First-principles data

Calculations on Ta$_{3}$Ru$_{4}$Cu in Pmmm, no. 47 (+1% uniaxial strain along [001]) with MACE-MPA-0 (machine-learned potential) yield a volume of 15.2 Å³/atom.
With HSE06, we obtain for Ca$_{4}$AgAu$_{2}$Bi in R$\bar{3}$m, no. 166 a theoretical band gap of 0.00 eV.
With r2SCAN, we obtain for Ga$_{2}$In$_{2}$B$_{2}$AsSb$_{5}$ in Pmm2, no. 25 a volume of 25.8 Å³/atom.
With evGW0@r²SCAN, we obtain for HfGa$_{2}$F$_{8}$ in C2/m, no. 12 a theoretical band gap of 7.62 eV.
With PBEsol, we obtain for CoAu$_{2}$In$_{2}$ in P$\bar{3}$m1, no. 164 a volume of 19.1 Å³/atom.
Calculations on Rb$_{2}$InGaAs$_{2}$O in Cm, no. 8 (at 2 GPa) with r²SCAN-L (remark: doubtful) yield a hole mass (harmonic mean over directions) of 0.430 m_e.
Calculations on MgTiFe4 in F-43m (+1% uniaxial strain along [111]) with LDA yield a density of states within about 0.2 eV of the Fermi level of 0.780 states/eV per atom, a spin polarisation near the Fermi level of 4.11 %, a largest spin moment on one atom of 1.357 μB, a magnetocrystalline anisotropy (positive for an easy axis) of -0.001 meV/atom, a magnetocrystalline anisotropy per volume (positive for an easy axis) of -0.016 MJ/m³ and an orbital moment of the most magnetic element of 0.037 μB.
Calculations on C$_{4}$H$_{12}$I$_{6}$O$_{4}$Ta$_{2}$ in P$\bar{1}$, no. 2 with rVV10 (remark: doubtful) yield an electron effective mass of 4.53 m_e.
Calculations on Mn$_{2}$Fe$_{3}$Co$_{2}$Pt in C2/m, no. 12 (+3.6% uniaxial strain along [001], other dimensions held) with PBEsol yield a theoretical band gap of 0.00 eV.
With PBEsol, we obtain for Cs$_{2}$TeCl$_{4}$Br$_{2}$ in I4/mmm, no. 139 a formation energy of -1.34 eV/atom.
Calculations on Nb$_{5}$Cr in Cmmm, no. 65 (-2% biaxial strain in the (001) plane) with SevenNet-l3i5 (machine-learned potential) yield a volume of 17.2 Å³/atom.
Calculations on MgCd$_{3}$Zn$_{2}$S$_{6}$ in P3m1, no. 156 (-2% biaxial strain in the (11-20) plane) with PET-MAD-S 1.6 (machine-learned potential) yield an energy relative to the unstrained cell of 5.051 meV/atom and a mean in-plane stress, positive in tension of -1.744 GPa.